{"formula": "AcAgOTe", "sg": "#129", "xc": "TM", "volume [Å³ per atom]": 22.9}
{"formula": "Zr4Al3", "sg": "P6/mmm", "xc": "DFT-HSE06", "volume [Å³ per atom]": 19.6}
{"formula": "SrPd2In", "sg": "#194", "case": "-1% uniaxial strain along [11-20]", "xc": "DFT-HSE06", "volume [Å³ per atom]": 23.9}
{"formula": "NbTi5C3N3", "sg": "#99", "xc": "GFN1-xTB (tight binding)", "volume [Å³ per atom]": 9.0}
{"formula": "Mo2CuAl", "sg": "#123", "xc": "HSE03", "volume [Å³ per atom]": 14.4}
{"formula": "Sr2YLuAg2Se6", "sg": "Cm", "xc": "DFT-r2SCAN", "volume [Å³ per atom]": 25.9}
{"formula": "InAl2P3", "sg": "#119", "xc": "MACE-MPA-0 (machine-learned potential)", "volume [Å³ per atom]": 22.5}
{"formula": "ScTiAl4", "sg": "F-43m", "xc": "DFT-HSE06", "volume [Å³ per atom]": 16.9}
{"formula": "SrCdSbH", "sg": "#156", "xc": "DFT (LDA)", "volume [Å³ per atom]": 22.0}
{"formula": "Pb2Sn2Se2STe", "sg": "#8", "xc": "DFT-r2SCAN", "volume [Å³ per atom]": 29.4}
{"formula": "CuC4N3", "sg": "#46", "xc": "rVV10", "volume [Å³ per atom]": 14.0}
{"formula": "SrNiRuGe2", "sg": "I-4m2", "case": "+3% biaxial strain in the (001) plane", "xc": "MACE-MPA-0 (machine-learned potential)", "volume [Å³ per atom]": 19.5}